Simulation summary

rev-vdW-DF2 predicts that PbSnI₄ (space group R3̄m, #166) has a mean electron mass of 0.33 electron masses. GGA-PBE predicts that ordered Sn₀.₁₂₅Si₀.₃₇₅Ge₀.₅ (space group Amm2, #38) has a lattice constant a of 4.061 Å, a lattice constant b of 8.139 Å, a lattice constant c of 11.51 Å, a density of 4.310 g/cm³, a mean distance to the nearest neighbour of 2.451 Å and a shortest distance from Ge to its first shell of neighbours of 2.401 Å. LDA+U predicts that ordered SrHf₀.₅Ti₀.₅O₃ (space group I4/m, #87) (cell parameters taken from Sr₂HfZrO₆) has a mean electron mass of 0.78 electron masses. GGA-PBEsol gives Cd7HgS8 (space group Cm) (+2% biaxial strain in the (010) plane, other dimensions held) a mean distance to the nearest neighbour of 2.557 Å, a shortest distance from Hg to its first shell of neighbours of 2.578 Å and a longest distance from Hg to its first shell of neighbours of 2.586 Å.